Simulation summary

crystal, symmetry, theory, formation energy [eV per atom], measured
ZnIn2Ga2O7, P63mc, DFT (r2SCAN), -1.92, -
CuHoO3, Pbcm, r²SCAN+U, -2.35, -
BeK2GeS4, C2, DFT (r2SCAN), -1.11, -
Bi4Te, P-3m1, DFT (PBEsol), -0.08, -
Cs3Ca2Mo2O12As, C2/c, DFT (r2SCAN), -2.38, -
Au, -, DFT (r2SCAN), 0.00, -
HfMg4S6, C2/m, DFT (r2SCAN), -1.69, -
Sn2Ni2Th, P4/nmm, r²SCAN+rVV10, -0.56, -
(H3O)NO3, R3c, r²SCAN+rVV10, -0.74, -
VCr3Mg2O8, R-3m, r²SCAN+U, -2.63, -
ZnCuSe2, R3m, DFT (r2SCAN), -0.49, -
α-MgCl2, R-3m, r²SCAN+rVV10, -2.23, formation enthalpy -641.83 kJ/mol (298 K)
Ti3TlN, Pm-3m, DFT-LDA, -1.01, -
Be2Fe2GeSiO8, R3, r²SCAN+U, -2.36, -
Cu2Al2Te3Se, C2, r²SCAN+rVV10, -0.47, -
Cu2S, Pn-3m, hybrid DFT (HSE06), -0.28, "Cu2S (P21/c): formation enthalpy -19 kcal/mol (crystalline, from alpha sulfur)"
GaZnKAs2, Pnma, HSE06+D3, -0.50, -
Ti5Be4B8O26, I-4, r²SCAN+U, -2.90, -
Cu5ZnSi, P4/mmm, DFT (r2SCAN), -0.01, -
SiSe4, P-4, r²SCAN+rVV10, -0.16, -
Hf8C4N3, C2/m, DFT (r2SCAN), -1.42, -
NbInO2F2, Pca21, r²SCAN+rVV10, -2.65, -
Ir4VNb2TaGe4, I-42m, DFT (r2SCAN), -0.67, -
NiCoFe2, P4/mmm, DFT (r2SCAN), -0.09, -